Calculated properties

- silicon-I, Ge_Si–Se_Si complex, charge +1, spin 1/2, about C3v symmetry, nucleus: Si with 4 Si at 2.36 Å, 8.13 Å from the atom with the most spin, mean of 6 alike: HSE06 hybrid DFT (remark: probably depends on the cell's size; the isotropic part lacks core polarization) ²⁹Si Fermi contact term -12.4 MHz, anisotropic part b of the silicon-29 hyperfine interaction (where A∥ = a + 2b) -0.34 MHz